Calculated properties

CdSe (P3221, No. 154) by PBE+D3(BJ) => D_calc 6.567 g/cc, lattice constant a 4.127 angstrom [experiment: CdSe (P63mc): density = 5.74 g/cm³ (300 K)]